Computed values

1. tetragonal LaVO4 (I41/amd): r²SCAN+U lattice thermal conductivity along the a axis at 600 K from the Boltzmann transport equation with r2SCAN+U 3.57 W/(m·K), lattice thermal conductivity along the b axis at 600 K (BTE, r2SCAN+U) 3.57 W/(m·K), c-axis lattice thermal conductivity at 600 K from the Boltzmann transport equation with r2SCAN+U 5.02 W/(m·K), largest principal value of the r2SCAN+U BTE lattice thermal conductivity tensor at 600 K 5.02 W/(m·K), r2SCAN+U BTE phonon MFP at 50% thermal conductivity accumulation at 600 K 17.6 nm, average κ$_L$ at 600 K without isotope scattering (r2SCAN+U, phonon BTE) 4.05 W/(m·K)